Within r²SCAN, chalcopyrite AlCuSe2 (110) is found to have an ionization potential of 5.48 eV.
rhombohedral Al2C3Hf5 (space group R-3m, No. 166) was studied in r²SCAN, from the optical spectrum, where its plasma frequency of the conduction electrons equals 3.88 eV.
Within PBEsol, Ti3AlN (space group Pm-3m) is found to have a formation enthalpy of -1.03 eV/atom.
Within revTPSS, orthorhombic Fe5Ga3 (space group Cmmm, No. 65) is found to have a formation enthalpy of -0.16 eV/atom.
cubic Ag2Pd6S (100) (space group Fm-3m, No. 225) was studied in r²SCAN, where its surface energy per unit area equals 1.27 J/m².
VTc2Si (space group Fm-3m) was studied in r²SCAN, where its G equals 125 GPa and its tensile modulus equals 326 GPa.
tetragonal MgO6Sb2 (space group P42/mnm, No. 136) (gap: G0W0) was studied in MPB, on r²SCAN with the gap of G₀W₀@r²SCAN, where its shortest wavelength with anomalous dispersion in a waveguide equals 561 nm.
Within HSE06, tetragonal BeCd3S4 (space group I-42m, No. 121) is found to have a calculated band gap Eg of 2.75 eV.
Within r²SCAN, orthorhombic AlF5Na2 (space group Cmcm, No. 63) is found to have a theoretical density of 2.58 g cm⁻³, a decomposition energy (negative if stable) of 39 meV/atom and an E_coh of 4.71 eV/atom.
Within PBEsol, Ta2Fe3Ge (space group R-3m) is found to have an intrinsic (phonon-limited) resistivity along the easy transport direction at 300 K of 107.56 μΩ·cm, an unsigned mean current spin polarisation with phonon scattering alone of 0.00 % and a phonon-limited current spin polarization P, maximized over direction of 0.00 %.
SrZrSe3 (space group Pnma) was studied in r²SCAN, where its formation enthalpy equals -1.89 eV/atom.
Within r²SCAN, the (010) surface of Zn2GaO2N (space group Cmc21) is found to have an ionization potential of 5.83 eV.